Computed values

Formula & Space group & Theory & Result & experiment \\
\hline
MnCrSe4 & P2/m & r2SCAN+rVV10 & ρλ product along the least favorable axis 41.9 ×10⁻¹⁶ Ω m²; degree of transport spin polarisation 39 % & - \\
N2ScY & P4/mmm & DFT-r2SCAN & dE_g/dP -9.6 meV/GPa; calculated dE_g/d ln V 1.79 eV; calculated derivative of the smallest direct gap with respect to ln V 1.79 eV; B 186 GPa & - \\
GaKOS & Pmc2_1 & r2SCAN + spin-orbit coupling & valence-band spin splitting 0.00 meV; spin splitting of the conduction band 0.00 meV & - \\
CoLaY3 & C2/m & DFT-r2SCAN & stiffness matrix element C46 0.4 GPa & - \\
BaAg2SiSe2S2 & C2 & r2SCAN+rVV10 & main component V_zz of the EFG tensor at Si 1.02 ×10²¹ V/m²; Si quadrupolar asymmetry parameter η_Q 0.47; main component V_zz of the EFG tensor at Se 22.0 ×10²¹ V/m²; Se quadrupolar asymmetry parameter η_Q 0.85; main component V_zz of the EFG tensor at S 9.44 ×10²¹ V/m²; S quadrupolar asymmetry parameter η_Q 0.83 & - \\
ZrTiNi2 & P21/m & DFT-r2SCAN & d_NN(Ti–Ni) 2.47 Å; d_NN(Zr–Ni) 2.68 Å & - \\
CrF2 & P2_1/c & r2SCAN+U shifted to the HSE06 gap & RI (long-wavelength limit) 1.56; high-frequency dielectric constant 2.44; n(589 nm) 1.58; optical anisotropy Δn in the long-wavelength limit 0.016; 589 nm birefringence 0.017; Abbe value 34 & refractive index = 1.511 (at 589 nm, middle principal value) \\
Hf2Rh2Sn & P4/mbm & DFT-r2SCAN & V/N 18.3 Å³/atom & - \\